First-principles data

Within PBEsol, Al1 Ga2 Li1 (space group #123) is found to have a line resistivity at 8 nm linewidth and 300 K (square cross-section) of 14.7 μΩ-cm. O4 Sc1 Ta1 (space group #12) was studied in r2SCAN, where its cell volume per atom equals 13.7 Å³/atom. In1 N4 Ta1 Zr1 (space group #46) was studied in r2SCAN, where its cell volume per atom equals 13.3 Å³/atom. Ge1 Na1 O4 Rh1 (space group #62) was studied in r2SCAN, where its cell volume per atom equals 12.3 Å³/atom. Mg1 Np1 O4 (space group #65) was studied in r2SCAN, where its cell volume per atom equals 12.3 Å³/atom. Mn2FeNi (space group P4mm) was studied in r2SCAN, where its heat of formation equals -0.09 eV per atom. Within r2SCAN, I4 In3 Tl1 (space group #6) is found to have an electron effective mass in the lightest direction of 0.22 m0, a maximum directional electron effective mass of 0.49 m0, an electron DOS mass of 0.46 m0, a CB to CB+1 separation ΔE at the CBM k-point of 0.85 eV, a closest approach in energy of the next band to the lowest conduction band in the vicinity of the CBM of 0.65 eV and a lowest hole effective mass in any crystal direction of 0.28 m0. Within r2SCAN+rVV10, In2ZrBr3Cl3 (space group Cm) is found to have a heat of formation of -1.47 eV per atom.